DFT results

formula & system & method & remark & result \\
\hline
C2H5-precovered (6.2 nm⁻²), Al-terminated θ-CuAl2(001) with adsorbed CuI & slab area 1.46 × 10⁻¹⁴ cm² per cell & optB88-vdW//rev-vdW-DF2 & the same calculation in rev-vdW-DF2 missed its lab check on clean surfaces; the surface itself rearranges; the layer rearranges into a higher form than its reference, and a lower one may exist; the layer has a lower arrangement that the search missed & adsorbate binding energy (negative = attractive) -2.54 eV; adsorption energy penalty vs. the clean surface (positive = weaker binding) 0.64 eV \\
N2H4 adsorbed on CO-precovered Mo(110) with 7.1 CO per nm² & slab area 1.12 × 10⁻¹⁴ cm² per cell & optB88-vdW//rev-vdW-DF2 & the same calculation in rev-vdW-DF2 missed its lab check on clean surfaces & adsorbate binding energy (negative = attractive) -2.34 eV; adsorption energy penalty vs. the clean surface (positive = weaker binding) -0.63 eV \\
SiHCl3 adsorbed on Si-terminated IrSi(011) (b < a < c) precovered with 7.6 Si nm⁻² & slab area 1.57 × 10⁻¹⁴ cm² per cell & rev-vdW-DF2 & this method missed its lab check on clean surfaces & adsorbate binding energy (negative = attractive) -0.45 eV; adsorption energy penalty vs. the clean surface (positive = weaker binding) 0.02 eV \\
pyridine adsorbed on Si(111), with one F on each top Si atom & non-dissociative adsorption, θ = 0.87 nm⁻² & r²SCAN+rVV10 & not checked against measurements; an idealized termination & electronic adsorption energy ΔE_ads, exothermic negative -0.43 eV \\
HBr adsorption on fluorinated bixbyite In2O3(111), F coverage 10.1 nm⁻² & non-dissociative adsorption, θ = 0.56 nm⁻² & RPBE-D3//r²SCAN+rVV10 & not checked against measurements; one of several forms of this termination; at best metastable, as a reacted form is lower in r2SCAN+rVV10 & electronic adsorption energy ΔE_ads, exothermic negative -0.37 eV \\
Si2Cl6 on Si-terminated TaSi2(10-12) with 5.2 I atoms per nm² preadsorbed & slab area 1.53 × 10⁻¹⁴ cm² per cell & optB88-vdW//rev-vdW-DF2 & the same calculation in rev-vdW-DF2 missed its lab check on clean surfaces & adsorbate binding energy (negative = attractive) -0.77 eV; adsorption energy penalty vs. the clean surface (positive = weaker binding) -0.10 eV \\
CH3 adsorbate on the Al3Sc(111) slab with mixed Al–Sc termination and a pre-existing adlayer of 4.3 N(CH3)2 units per nm² & slab area 1.16 × 10⁻¹⁴ cm² per cell & RPBE//rev-vdW-DF2 & the same calculation in rev-vdW-DF2 missed its lab check on clean surfaces & adsorbate binding energy (negative = attractive) -1.30 eV; adsorption energy penalty vs. the clean surface (positive = weaker binding) 0.36 eV \\
IrCl(CO)3 adsorbed on Al/Ir-terminated IrAl(110) precovered with 5.9 CH3 per nm² & 1.02 nm² cell & optB88-vdW//rev-vdW-DF2 & the same calculation in rev-vdW-DF2 missed its lab check on clean surfaces & adsorbate binding energy (negative = attractive) -2.49 eV \\
SiMe3(NMe2) adsorbed on fluorinated rutile SnO2(110), with 4.7 terminal F and 4.7 bridging F per nm² & coverage 0.78 per nm², intact & rev-vdW-DF2//r²SCAN+rVV10 & not checked against measurements; the gap nearly closes, so it's sensitive to the cell and method; depends on the slab's thickness; at best metastable, as a reacted form is lower in r2SCAN+rVV10 & electronic adsorption energy ΔE_ads, exothermic negative -1.52 eV \\
MoO2 on Si-terminated Mo3Si(110) with 8.9 O atoms per nm² preadsorbed & slab area 1.35 × 10⁻¹⁴ cm² per cell & RPBE//rev-vdW-DF2 & the same calculation in rev-vdW-DF2 missed its lab check on clean surfaces; the surface itself rearranges; the layer rearranges into a lower form than its reference; the layer has a lower arrangement that the search missed & adsorbate binding energy (negative = attractive) -4.49 eV; adsorption energy penalty vs. the clean surface (positive = weaker binding) 0.18 eV \\
Ni(iPr-dad)2 adsorbed on Ni/Si-terminated NiSi(111) precovered with 3.9 I per nm² & 1.54 nm² cell, iPr-dad: 1,4-diisopropyl-1,4-diazabutadiene & optB88-vdW//rev-vdW-DF2 & the same calculation in rev-vdW-DF2 missed its lab check on clean surfaces & adsorbate binding energy (negative = attractive) -1.56 eV \\
CH3OH adsorbed on PF3-precovered Rh(111) with 3.0 PF3 per nm² & slab area 1.01 × 10⁻¹⁴ cm² per cell & optB88-vdW//rev-vdW-DF2 & the same calculation in rev-vdW-DF2 missed its lab check on clean surfaces & adsorbate binding energy (negative = attractive) -0.86 eV; adsorption energy penalty vs. the clean surface (positive = weaker binding) -0.16 eV \\
N2 on Ir(111) in the presence of preadsorbed EtCp (1.9 ligands/nm²) & slab area 1.61 × 10⁻¹⁴ cm² per cell & optB88-vdW//rev-vdW-DF2 & the same calculation in rev-vdW-DF2 missed its lab check on clean surfaces & adsorbate binding energy (negative = attractive) -0.51 eV \\
SiF4 adsorbed on hydroxylated β-Ga2O3(010), with 5.8 terminal OH and 5.8 bridging OH per nm² & coverage 0.73 per nm², intact & r²SCAN+rVV10 & not checked against measurements; a bond of the surface opens & electronic adsorption energy ΔE_ads, exothermic negative -2.17 eV \\
SiMe2(NMe2)2 adsorbed on hydroxylated wurtzite ZnO(0001), with 5.6 bridging OH per nm² & coverage 0.92 per nm², intact & RPBE-D3//r²SCAN+rVV10 & not checked against measurements; the slab has an unscreened polarization field; a bond of the surface opens & electronic adsorption energy ΔE_ads, exothermic negative -1.62 eV \\
CF2 adsorbed on fluorinated anatase TiO2(001) with 4.7 terminal F per nm² & non-dissociative adsorption, θ = 0.78 nm⁻² & rev-vdW-DF2//r²SCAN+rVV10 & not checked against measurements; distant slab atoms move, so it may depend on the cell's size; the real surface's reconstruction is left out; at best metastable, as a reacted form is lower in r2SCAN+rVV10 & electronic adsorption energy ΔE_ads, exothermic negative -1.04 eV \\